Computed values

## Ti3Ni, slab model of the (001) surface, ~8 Å thick, outermost Ni replaced by Cu
DFT (PBEsol) results
work function φ: 4.04 eV

## PdAu (100) surface (Pmma, no. 51), 7.0-Å-thick slab
hybrid DFT (HSE06) results
remark: doubtful: the k-mesh, or the interpolation on it, may be too coarse
work function φ: 5.33 eV

## BaIn2Ga (Amm2), (010) surface, 7.6 Å film
DFT (r2SCAN) results
work function φ: 3.51 eV

## Au2Al, slab model of the (001) surface, ~11 Å thick, outermost Au replaced by Zn
optPBE-vdW results
work function φ: 4.41 eV

## Cr3Mn4 (101) surface (I4/mmm, no. 139), 8.2-Å-thick slab
hybrid DFT (HSE06) results
work function φ: 3.94 eV

## MoCr, slab model of the (010) surface, thickness ≈ 11 Å, indexed as {110} in the underlying cubic cell
rSCAN results
work function φ: 4.70 eV

## WCoNi2 (I4/mmm), (100) surface, 7.0 Å film
vdW-DF2 results
work function φ: 4.50 eV

## CaAuZn2 (010) surface (Cmcm, no. 63), 9.9-Å-thick slab
hybrid DFT (HSE06) results
work function φ: 2.81 eV

## La2Ni2Ga (Cmmm), (100) surface, 9.8 Å film
r2SCAN+SOC results
work function φ: 2.95 eV

## Heusler V3Al (110) surface, 6.4-Å-thick slab
vdW-DF-C09 results
work function φ: 4.30 eV

## Co2GaAl, slab model of the (110) surface, thickness: approx. 8 Å
HSEsol results
work function φ: 4.82 eV

## ZrTiAs (100) surface (I4/mmm, no. 139), 5.6-Å-thick slab
DFT (r2SCAN) results
work function φ: 3.73 eV

## Nb2Cu, slab model of the (001) surface, thickness: approx. 9 Å
PBEsol+SOC results
work function φ: 3.75 eV

## Ag8Al (100) surface (I4/mmm, no. 139), 17.1-Å-thick slab
DFT (PBEsol) results
work function φ: 4.27 eV

## LiLaSn2 (100) surface (Cmcm, no. 63), 11.3-Å-thick slab
r2SCAN+SOC results
work function φ: 3.28 eV

## Ba2SrIn (110) surface (I-4, no. 82), 10.0-Å-thick slab
hybrid DFT (HSE06) results
work function φ: 2.30 eV

## HfAlC2 (110) surface (P4/mmm, no. 123), 13.5-Å-thick slab
MGGAC results
work function φ: 4.46 eV

## TiRu2Si (110) surface (Fm-3m, no. 225), 14.7-Å-thick slab
DFT (PBEsol) results
work function φ: 4.44 eV

## NbRu3Ge2 (110) surface (P4/mmm, no. 123), 10.6-Å-thick slab
rev-vdW-DF2 results
work function φ: 4.65 eV

## La2Pd6In (10-11) surface (P-3m1, no. 164), 11.6-Å-thick slab
SG4 results
work function φ: 2.76 eV

## SrMg2Au4Al (R-3m), (10-10) surface, 3.9 Å film
DFT (PBEsol) results
work function φ: 3.19 eV

## MgZrCo (001) surface (Cmcm, no. 63), 11.9-Å-thick slab
BEEF-vdW results
work function φ: 3.85 eV

## SrCa2Au3 (101) surface (P4/mmm, no. 123), 6.9-Å-thick slab
hybrid DFT (HSE06) results
remark: doubtful
work function φ: 3.06 eV

## BaMgZn2Ga2 (P-3m1), (11-20) surface, 4.4 Å film
DFT (PBEsol) results
work function φ: 3.79 eV